| crystal | space group | system | method | remark | result |
|---|---|---|---|---|---|
| AlIrTiCa | F-43m | - | PBEsol | doubtful: two programs disagree under PBEsol | directional harmonic mean hole mass ⟨1/mh*⟩⁻¹ 0.942 m_0 |
| Li₂Cu₂Pd | R-3m | - | r2SCAN | - | mass per unit volume 6.639 g/cc; avg. NN distance rNN 2.505 Å; lattice parameter a 4.090 Å; c-axis lattice parameter 12.81 Å; ⟨dNN⟩ (Li site, 14-fold coordination) 2.693 Å |
| HgPbCdMgSe₄ | I-4 | under 4.5 GPa pressure | vdW-DF2 | - | calculated bandgap energy 0.85 eV |
| Ti₂ZrSe₆ | C2/m | +2% biaxial strain parallel to (001) | r2SCAN+D3(BJ) | - | cell volume per atom 24.3 Å³/atom |
| scheelite-type calcium molybdate | - | under +2.25% shear between [110] and [001] | vdW-DF2 | - | electron effective mass 2.62 m_0 |
| GeMg4O5 | I4/mmm | at 20 GPa | r2SCAN | - | reflectance at 589 nm 13.20 %; refractive index at 193 nm 1.913; extinction coefficient at 193 nm 0.243 |
| Ta₂Se₅ | Pmmn | -2% biaxial strain parallel to (001) | HSE06+D3 | - | cell volume per atom 32.4 Å³/atom |
| Hf₃Nb₃GeSi₂ | P-62m | - | PBEsol+DMFT | - | largest long-lived d-shell local moment in the paramagnetic state 0.064 Bohr magnetons; max. instantaneous d moment 1.710 Bohr magnetons; quasiparticle mass enhancement factor m*/mb 1.063 |